Calculations on Mg3HgS4 (P-43m, No. 215) with GAM yield a V/N of 24.1 A^3/atom. With r²SCAN+rVV10, we obtain for La4IrIn3 (Pmm2, No. 25) a V/N of 30.1 A^3/atom. Calculations on HfZrNb2Ge2 (I4mm, No. 107) with hybrid DFT (HSE06) yield a V/N of 18.3 A^3/atom. With PET-OMat-S (machine-learned potential), we obtain for MgIn2Cl4 (C2/m, No. 12) a V/N of 29.3 A^3/atom.